DFT results

When the (100) surface of TiNiSb [F-43m] is calculated with r2SCAN+rVV10, the surface energy is 1.6 J/m². When HfTe3 [P21/m] (compare: mixture) is calculated with BEEF-vdW, the formation energy in BEEF-vdW is -0.578 eV per atom, the spread of the formation energy over BEEF-vdW's ensemble is 0.124 eV per atom, the spread of the energy above the mixture of its competing phases is 24 meV per atom and the share of the ensemble in which it lies below the mixture of its competing phases is 16 %.